{"formula": "NaYNiRuO6", "sg": "Pc", "xc": "r2SCAN+U", "calculated lowest direct bandgap [eV]": 0.14}
{"formula": "IrB3S3", "sg": "R3m", "xc": "HSE06", "calculated lowest direct bandgap [eV]": 3.13}
{"formula": "TeOBr2Cl2", "sg": "P1", "xc": "optB86b-vdW", "calculated lowest direct bandgap [eV]": 1.83}
{"formula": "KSn2Br5", "sg": "I4/mcm", "xc": "HSEsol", "calculated lowest direct bandgap [eV]": 3.16, "calculated band gap with SOC [eV]": 2.85, "theoretical density [g cm⁻³]": 4.56, "decomposition energy ΔEd (compound minus competing phases) [meV atom⁻¹]": -14}
{"formula": "Li2BeSiO4", "sg": "Pc", "xc": "HSE06", "calculated lowest direct bandgap [eV]": 8.32}
{"formula": "(SOCl2)2(Cl2)", "sg": "P-1", "xc": "r2SCAN+D4", "calculated lowest direct bandgap [eV]": 3.11}
{"formula": "BeSiTe3", "sg": "C2/m", "xc": "HSE06", "calculated lowest direct bandgap [eV]": 1.54}
{"formula": "SiC", "sg": "Pbam", "xc": "HSE06", "calculated lowest direct bandgap [eV]": 3.76, "experimental value": "SiC (cubic, F-43m): smallest direct gap = 6.0 eV (300 K)"}